LDA run on Al₂As₄In₄NSb [Pm, #6], uniaxial [100] strain of +1.5%, laterally clamped finished: energy relative to the unstrained structure = 1.901 meV atom⁻¹, stress along the uniaxial loading direction (positive for tension) = 1.660 GPa
r²SCAN-L run on HfLaNbO₆ [P-31c, #163], +1% (0001) biaxial strain, out-of-plane dimension fixed finished: energy relative to the unstrained structure = 3.088 meV atom⁻¹, mean in-plane normal stress in the tension-positive convention = 3.936 GPa
r²SCAN+rVV10 run on Sb₂SnTe₄ [R-3m, #166], ε_biax = +2.4% in the (0001) plane finished: energy relative to the unstrained structure = 8.294 meV atom⁻¹, mean in-plane normal stress in the tension-positive convention = 1.649 GPa
PBEsol run on ScGaN2 [Cm], -2% uniaxial strain along [010] finished: energy relative to the unstrained structure = 3.082 meV atom⁻¹, stress along the uniaxial loading direction (positive for tension) = -4.051 GPa
LDA run on CsF₆NaSe [P312, #149], ε_biax = +2% in the (0001) plane finished: energy relative to the unstrained structure = 1.834 meV atom⁻¹, mean in-plane normal stress in the tension-positive convention = 0.759 GPa
PBEsol+D3 run on gamma-InSe [R3m, #160], [1-100], [0001] shear strain component = +1.5% finished: energy relative to the unstrained structure = 0.280 meV atom⁻¹, σ_shear = 0.220 GPa
r2SCAN run on AsCdSbSr₂ [Cmc2₁, #36], ε_biax = +0.5% in the (010) plane finished: energy relative to the unstrained structure = 0.401 meV atom⁻¹, mean in-plane normal stress in the tension-positive convention = 0.405 GPa
MACE-MPA-0 (machine-learned potential) run on Mo₂Rh₃RuSi₂ [I4mm, #107], [110] axis strained uniaxially by -2.4% finished: energy relative to the unstrained structure = 9.680 meV atom⁻¹, stress along the uniaxial loading direction (positive for tension) = -9.807 GPa
PBEsol run on zinc-blende BeSe, +1.6% (110) biaxial strain, out-of-plane dimension fixed finished: energy relative to the unstrained structure = 4.609 meV atom⁻¹, mean in-plane normal stress in the tension-positive convention = 2.996 GPa
PBEsol run on beta-cristobalite O₂Si [I-42d, #122], [110], [001] shear strain component = +3.6% finished: energy relative to the unstrained structure = 1.402 meV atom⁻¹, σ_shear = 0.818 GPa
r2SCAN run on SnSiGe2 [Pmm2], -1.6% uniaxial strain along [100] finished: energy relative to the unstrained structure = 2.529 meV atom⁻¹, stress along the uniaxial loading direction (positive for tension) = -1.875 GPa
SOGGA run on As₃GaIn₄Sb₂ [R3m, #160], ε_biax = +0.5% in the (11-20) plane finished: energy relative to the unstrained structure = 0.367 meV atom⁻¹, mean in-plane normal stress in the tension-positive convention = 0.448 GPa
TPSS run on Al2NP [Pmn21], +1.5% biaxial strain in the (001) plane finished: energy relative to the unstrained structure = 5.803 meV atom⁻¹, mean in-plane normal stress in the tension-positive convention = 4.146 GPa
LDA run on Ca2SF2 [P-3m1], +4.5% shear strain between [0001] and [1-100] finished: energy relative to the unstrained structure = 5.612 meV atom⁻¹, σ_shear = 2.457 GPa
PET-OMAD-S (machine-learned potential) run on CuRuZr₄ [Cmmm, #65], ε_biax = -1% in the (100) plane finished: energy relative to the unstrained structure = 1.991 meV atom⁻¹, mean in-plane normal stress in the tension-positive convention = -1.767 GPa
r2SCAN run on CsK₂O₈P₂Sc [P-3m1, #164], [11-20] axis strained uniaxially by -1.2% finished: energy relative to the unstrained structure = 0.894 meV atom⁻¹, stress along the uniaxial loading direction (positive for tension) = -1.607 GPa
r2SCAN run on Hg₆S₂Se₅Zn [R3m, #160], [0001], [1-100] shear strain component = +2.25% finished: energy relative to the unstrained structure = 0.567 meV atom⁻¹, σ_shear = 0.294 GPa
LDA run on CdSnTe₂ [P3m1, #156], ε_biax = +1.5% in the (0001) plane finished: energy relative to the unstrained structure = 2.528 meV atom⁻¹, mean in-plane normal stress in the tension-positive convention = 0.800 GPa
PET-MAD-S 1.6 (machine-learned potential) run on Ta2TiCo9 [P-3m1], +3% biaxial strain in the (0001) plane, other dimensions held finished: energy relative to the unstrained structure = 34.34 meV atom⁻¹, mean in-plane normal stress in the tension-positive convention = 14.88 GPa
MACE-MPA-0+D3(BJ) (machine-learned potential) run on SSe₄Zn₅ [R3m, #160], +2.4% (11-20) biaxial strain, out-of-plane dimension fixed finished: energy relative to the unstrained structure = 11.79 meV atom⁻¹, mean in-plane normal stress in the tension-positive convention = 3.364 GPa
r2SCAN run on BeZn3Te4 [R3m], +6.75% shear strain between [1-100] and [0001] finished: energy relative to the unstrained structure = 9.933 meV atom⁻¹, σ_shear = 1.767 GPa
GFN1-xTB (tight binding) run on anti-rutile NTi₂, uniaxial [110] strain of +1.5%, laterally clamped finished: energy relative to the unstrained structure = 2.277 meV atom⁻¹, stress along the uniaxial loading direction (positive for tension) = 3.167 GPa
PET-OMat-S (machine-learned potential) run on O₈TiZn₆ [Fm-3m, #225], [111] axis strained uniaxially by -0.75% finished: energy relative to the unstrained structure = 0.343 meV atom⁻¹, stress along the uniaxial loading direction (positive for tension) = -1.313 GPa
r2SCAN run on MgY3N [Pm-3m], +3% biaxial strain in the (001) plane finished: energy relative to the unstrained structure = 15.70 meV atom⁻¹, mean in-plane normal stress in the tension-positive convention = 3.377 GPa
Tersoff (force field) run on GeSi₇ [Cm, #8], ε_biax = -2.4% in the (001) plane finished: energy relative to the unstrained structure = 12.76 meV atom⁻¹, mean in-plane normal stress in the tension-positive convention = -4.265 GPa
LDA run on 2H-WS2 [P63/mmc], +3.38% shear strain between [11-20] and [0001] finished: energy relative to the unstrained structure = 1.239 meV atom⁻¹, σ_shear = 0.666 GPa
PBEsol run on Mg₃N₂ [R-3c, #167], [0001] axis strained uniaxially by +1% finished: energy relative to the unstrained structure = 0.619 meV atom⁻¹, stress along the uniaxial loading direction (positive for tension) = 1.732 GPa
LDA run on CdZn3Se3Te [Pmm2], +2.4% uniaxial strain along [010], other dimensions held finished: energy relative to the unstrained structure = 4.412 meV atom⁻¹, stress along the uniaxial loading direction (positive for tension) = 2.358 GPa
r2SCAN run on wurtzite AlN [P63mc], -0.75% biaxial strain in the (11-20) plane finished: energy relative to the unstrained structure = 1.561 meV atom⁻¹, mean in-plane normal stress in the tension-positive convention = -3.211 GPa
MACE-MPA-0 (machine-learned potential) run on CaS [P6₃/mmc, #194], [11-20] axis strained uniaxially by -1% finished: energy relative to the unstrained structure = 0.595 meV atom⁻¹, stress along the uniaxial loading direction (positive for tension) = -0.809 GPa
r2SCAN run on In4GaP3As2 [R3m], -1.5% uniaxial strain along [11-20] finished: energy relative to the unstrained structure = 1.669 meV atom⁻¹, stress along the uniaxial loading direction (positive for tension) = -1.395 GPa
r²SCAN+D3(BJ) run on Br₂Se₂Zr [C2/m, #12], ε_biax = -3.6% in the (001) plane finished: energy relative to the unstrained structure = 22.14 meV atom⁻¹, mean in-plane normal stress in the tension-positive convention = -3.782 GPa